| formula | symmetry | theory | me* [m_e] |
|---|---|---|---|
| Mg3 S2 Te4 Zn3 | P3m1, No. 156 | DFT-PBEsol | 0.20 |
| Al2 O6 Sn1 Zn1 | R3, No. 146 | HLE17 | 0.38 |